| crystal | case | method | remark | result |
|---|---|---|---|---|
| rutile TiO2 with 2 Ga for Ti and 1 O vacancy in 12 formula units | lowest arrangement found, stress-free, space group Pmm2 | DD-PBE0 on r²SCAN+rVV10 geometries | not checked against measurements | theoretical band gap E_g 3.3 eV |
| dual cation-doped m-HfO2 (P21/c) with La on 3.12% and Gd on 3.12% of cation sites and charge-compensating vacancies on 1.56% of O sites | σ = 0, single SQS configuration, Hf30LaGdO63 | DFT-PBEsol | not checked against measurements; 4f levels left out | theoretical band gap E_g (counting any defect levels) 3.5 eV |
| Zr-doped tetragonal HfO2 (P42/nmc, 50% cation substitution) with dopants sequentially filling adjacent cation planes perpendicular to the a axis of the polar phase | Hf16Zr16O64 supercell, zero stress | DFT (LDA) | - | theoretical band gap E_g (counting any defect levels) 4.1 eV |
| stack of α-In2Se3-type Ga2Se3 (fourfold side up), α-In2Se3-type Ga2Se3 (fourfold side down) and α-In2Se3-type Ga2Se3 (fourfold side down) (bottom to top) in AcBbA BaAcB AbBcA stacking | registry given bottom first, anions in caps | HSE06 on r²SCAN+rVV10 geometries | not checked against measurements | theoretical band gap E_g 0.4 eV |
| rock-salt ZnO with 4.17% In substitution and 2.08% compensating cation vacancies (both per cation site) | σ = 0, single SQS configuration, Zn45In2O48 | HSE06 on r²SCAN+rVV10 geometries | this method missed its lab check | theoretical band gap E_g (counting any defect levels) 2.6 eV |
| rutile TiO2 with 1 S for O in 8 formula units | stress-free, space group Cm | DFT (LDA) | not checked against measurements | theoretical band gap E_g 1.4 eV |
| tetragonal (P42/nmc) HfO2 co-doped with 12.5 at.% Gd and 12.5 at.% Ta (cation basis) | σ = 0, single SQS configuration, Hf24Gd4Ta4O64 | HSE06 on r²SCAN+rVV10 geometries | not checked against measurements; 4f levels left out | theoretical band gap E_g (counting any defect levels) 5.4 eV |
| polar orthorhombic ZrO2 (space group 29) with cation-site Mg at 3.12% and compensating O vacancies on 1.56% of the O sublattice | (111) film, -3% epitaxial strain, one Zr31MgO63 SQS supercell | HSE06 on r²SCAN+rVV10 geometries | not checked against measurements | theoretical band gap E_g (counting any defect levels) 5.2 eV |